Computed values

Au$_2$Ta [P2$_1$/m]; DFT (PBEsol); volume per atom 17.0 Å^3/atom